Simulation summary

Zn2SnSiAs4 (Ama2) was studied in MS-PBEl, where its theoretical band gap equals 0.0 eV.
Within optPBE-vdW, monoclinic AsS₂ (C2/m) is found to have a theoretical band gap of 1.0 eV.
rhombohedral Mg₂YAsO₆ (R3) was studied in DD-r2SCANH, where its theoretical band gap equals 7.0 eV.
monoclinic Cu₂Sn₂Te₃ (P2₁/c) (P = 2 GPa) was studied in TM, where its theoretical band gap equals 0.0 eV.
Within LDA, hexagonal Hf₆Bi₂P (P6̄2m) is found to have a theoretical band gap of 0.0 eV.
Within TASK, orthorhombic Mn₃Al₂B₂ (Cmmm) (ferromagnetic configuration) is found to have a theoretical band gap of 0.0 eV.
Nb8Pb (I4/mmm) was studied in HSE06, where its theoretical band gap equals 0.0 eV.
Within SCAN, orthorhombic FeRhNi₄ (Amm2) is found to have a theoretical band gap of 0.0 eV.